DFT results

crystal, case, functional, remark, ΔE_ads (negative for stable adsorption) [eV]
Rh(acac)(cod) adsorbed on Rh(211) precovered with 7.9 NH per nm², "1.78 nm² cell, acac: acetylacetonate, cod: 1,5-cyclooctadiene", rev-vdW-DF2, this method missed its lab check on clean surfaces, -1.34
SiH₄(ads) on F-precovered Ru(0001) with an F areal density of 11.8 × 10^14 cm⁻², 1.02 nm² cell, RPBE//rev-vdW-DF2, the same calculation in rev-vdW-DF2 missed its lab check on clean surfaces, -0.01